r2SCAN predicts that the (0001) surface of Y3As2P [P-3m1] (ending in half a plane of Y over As, Y and P) has a scalar surface stress ½ Tr f (positive if tensile) of -0.8 N/m. r2SCAN gives the cubic SrPtGe(100) surface [P2_13, #198] (top layer Pt, then Sr) an outward relaxation of surface Pt atoms relative to the slab center of -0.56 angstrom. r²SCAN+rVV10 with HSE06 band edges gives the Al_B defect in hexagonal BN (remark: further charges may be stable) a number of unpaired electrons (q = +1) of 1, a number of unpaired electrons (q = 0) of 0.00 and a number of unpaired electrons (q = -2) of 0.00. r2SCAN predicts that the cubic NbCoRuZn(111) surface [F-43m, #216] (top layer half a plane of Co, then Zn and, on the other side, top layer half a plane of Co, then Nb) has a γ_avg of 2.63 J/m^2 and an azimuthally averaged mean surface stress (tensile > 0) of 1.2 N/m.